compound  symmetry  functional  result
SrPdIn  C2/m, monoclinic  r2SCAN  unscreened plasma energy of free electrons 4.08 eV; least unscreened plasma energy over polarisations 2.55 eV; lowest plasmon 10.25 eV; plasmonic quality −ε1/ε2 at 633 nm 0.96; sunlight absorbed by an opaque piece 36 %; daylight through a 10 nm film 42 %
Ca3La2Rh2  C2/m  r2SCAN  formation energy -0.5 eV/atom
ThSi2-type BaGe2  I41/amd  r2SCAN  elastic constant (C11) 69.9 GPa; elastic constant (C12) 31.3 GPa; elastic constant (C13) 23.2 GPa; elastic constant (C33) 101 GPa; elastic constant (C44) 15.5 GPa; elastic constant (C66) 33.1 GPa
BaZrGe3O9  P-6c2, hexagonal  r2SCAN  volume 16 Å³/atom
Bi2FeInO6  R3, rhombohedral  r2SCAN+U  formation energy -1.6 eV/atom
Ca2LaSbO6  Pc, monoclinic  r2SCAN  electron density of states mass 0.62 m_e; effective density of conduction states at 300 K 1.2e+19 per cm³; distance to the next conduction band 0.16 eV; hole mass 4.6 m_e; hole density of states mass 6.0 m_e; effective density of valence states at 300 K 3.7e+20 per cm³
V5Fe6Zn  Immm, orthorhombic  r2SCAN  volume 13 Å³/atom
Hf2Pt2InSb  I-42d  r2SCAN  nearest neighbours (Hf–Pt) 2.73 Å; nearest neighbours (Pt–Sb) 2.73 Å; nearest neighbours (Pt–In) 2.77 Å
C8H20I4N2O2Pb  C2/c, monoclinic  r2SCAN+rVV10  computed least direct gap with spin-orbit coupling 1.32 eV
NaPbF3  R3c, rhombohedral  r2SCAN  energy above hull 19 meV/atom; cohesive energy 4.00 eV/atom; density 6.04 g/cm³; formation energy with spin-orbit coupling -2.624 eV/atom
Ba4Y2Cu5FeO14  Cmmm, orthorhombic  r2SCAN+U  field gradient Vzz (Fe) 7.04 ×10²¹ V/m²; field gradient's asymmetry (Fe) 0.04
Cs3Ir2O6  R-3  r2SCAN  nearest neighbours (Ir–O) 2.00 Å; nearest neighbours (Cs–O) 2.93 Å